First-principles data

Zn<sub>5</sub>S<sub>2</sub>Se<sub>2</sub>Te [I-4m2, no. 119]
functional: HSE06 hybrid DFT
formation energy: -0.83 eV per atom

TeS [P6<sub>3</sub>/mmc, no. 194]
functional: DFT (PBEsol)
density: 6.016 g/cm³
mean distance to the nearest neighbour: 2.877 Å
lattice constant a: 3.550 Å
lattice constant c: 8.076 Å
shortest distance from Te to another atom: 2.877 Å

Y<sub>4</sub>AsP<sub>2</sub>Se [P2/m, no. 10], (001)-plane biaxial strain: -0.75%
functional: DFT (PBEsol)
volume: 22.5 Å³ per atom

VTi<sub>2</sub>Ge<sub>2</sub>Si<sub>4</sub> [C222, no. 21]
functional: revTPSS
volume: 13.7 Å³ per atom

CdZn<sub>3</sub>C<sub>4</sub>N<sub>8</sub> [R-3m, no. 166]
functional: PET-OMAD-S (machine-learned potential)
shear modulus (Hill average): 27.76 GPa
Young's modulus (Hill average): 76.79 GPa
elastic constant C11: 136.7 GPa
elastic constant C12: 65.50 GPa
elastic constant C13: 80.97 GPa
elastic constant C33: 344.5 GPa

monoclinic HfO2 [P21/c]
functional: PET-OMAD-S+D3(BJ) (machine-learned potential)
energy relative to the Pca21 structure: -14.72 meV/atom

Mg<sub>3</sub>N<sub>2</sub> [P6<sub>3</sub>/mmc, no. 194], (0001)-plane biaxial strain: +2%
functional: r2SCAN meta-GGA
strain normal to the (0001) plane: -0.895 %

GaPdLaN [P4/nmm, no. 129]
functional: HSE06 hybrid DFT
lowest optical phonon at the zone centre (negative if imaginary): 87.06 cm⁻¹